Simulation summary

low-density amorphous structure of InGaZnO4 at 5.53 grams per cubic centimetre, In atom (bonded to 6 O at 2.08 to 2.47 Å), quenched structure 1, no defects; HSE06 on r2SCAN geometries (remark: such values missed their lab check, which had only other elements; a learned potential made the glass); ¹¹⁵In quadrupolar coupling constant C_Q 190 MHz